First-principles data

ZrAsS (space group C2/m) | rMS-RPBEl | density of electronic states g(E) within roughly 0.4 eV on either side of the Fermi level 0.189 states/eV per atom
TiBi4 (space group C2/c) | r2SCAN+SOC | density of electronic states g(E) within roughly 0.4 eV on either side of the Fermi level 0.681 states/eV per atom